DFT results

1. anatase TiO2 (I41/amd), Cu on Ti's site, charge -2, spin 1/2, about C2v symmetry, nucleus: Ti with 6 O at 1.85 to 2.01 Å, 3.72 Å from the atom with the most spin, mean of 2 alike: HSE06 (remark: hardly checked against measurements for such a metal) ⁴⁷Ti principal hyperfine coupling constant (smallest in magnitude) -0.23 MHz, intermediate-magnitude principal value of the ⁴⁷Ti hyperfine tensor -0.61 MHz, ⁴⁷Ti hyperfine matrix eigenvalue with the largest absolute value -1.29 MHz, core spin-polarisation contribution to the ⁴⁷Ti Fermi contact term 0.52 MHz